Simulation summary

H2SO4-mediated Si–O bond scission in the SiO2 model cluster Si(OSiH3)2(OH)-OSiH3 in water, 1 M pre-complexed etchant, +3 explicit H2O, associative route by PBE0-D3(BJ)/SMD//B3LYP-D4 (remark: this method missed its lab check) → ΔG‡(25 °C, largest rise from reactants or any earlier minimum) 71.6 kJ mol⁻¹, log10(k_Eyring/s⁻¹) per bond at 25 °C with 1 mol/L pre-associated etchant 0.3
Cl interstitial in amorphous In-Ga-Zn-O (In:Ga:Zn = 1:3:2), charge -1, as a chloride ion, with Cl bonded to Ga at 2.39 Å, Zn at 2.49 Å, Zn at 2.64 Å by r2SCAN meta-GGA (remark: a learned potential made the glass) → highest harmonic vibrational frequency of the defect atoms (host fixed) 273 cm⁻¹, Bader charge of that Cl -0.67 e
OH-terminated amorphous Al2O3 (7.2 OH nm⁻²), reaction [C4H10O3Si]H* + MoO2Cl2 → [C4H10O3Si]MoO2Cl* + HCl at a full inhibitor layer of butyltrihydroxysilane (bound by Si(nBu)(OH)3 + OH* → SiC4H11O3* + H2O; 3.6 per nm²), 1.11 nm² periodic slab model by rev-vdW-DF2//r²SCAN+rVV10 (remark: not checked against measurements; an unconfirmed saddle; one patch of a glass that a learned potential made; the slab has a lower form) → transition-state energy relative to the separated reactants 0.36 eV, ETS − EIS, with the adsorbed state as initial state (IS) 0.80 eV
OH⁻ + WO(OH) fragmentation channel in DEA to gaseous WO(OH)2 by ωB97M-V//ωB97X-D3(BJ) (remark: not checked against measurements) → thermochemical reaction threshold ΔE(0 K) 3.66 eV
gaseous InMe(NEtMe), name: (ethylmethylamido)(methyl)indium by ωB97M-V//ωB97X-D3(BJ) → In 5s component of the MO hosting the attached electron after geometry relaxation of the anion 35 %, In 5p component of the MO hosting the attached electron after geometry relaxation of the anion 33 %, C 2p component of the MO hosting the attached electron after geometry relaxation of the anion 18 %, added-electron orbital character not attributable to occupied free-atom shells (geometry-optimized anion) 4 %, root-mean-square radius of the excess electron's orbital at the optimized anion geometry 2.2 Å
gas-phase dissociation SiHMe2Cl⁻ → SiMe2Cl⁻ + H by ωB97M-V//ωB97X-D3(BJ) (remark: not checked against measurements; the ion is at best metastable) → energy change on dissociation at 0 K 1.62 eV
aqueous-phase C6H5O2⁻, singlet, protonated at phenolic O; ligand, in any protonation state: catecholate by ωB97M-V/SMD//B3LYP-D4 with 12 explicit outer waters → avg. total IAO charge on outer H₂O -0.35 e
the reaction Ni(CO)4(g) + 2/3 Si3H8(g) → NiSi2(s) + 4 CO(g) + 8/3 H2(g) by RPBE//rev-vdW-DF2 (remark: this method missed its lab check, putting depositions too far uphill) → E_elec(products) − E_elec(reactants) 1.56 eV, Gibbs reaction energy at 200 °C, all gases at 1 bar each -1.56 eV, Gibbs reaction energy at 300 °C, all gases at 1 bar each -2.15 eV, Gibbs reaction energy at 400 °C, all gases at 1 bar each -2.73 eV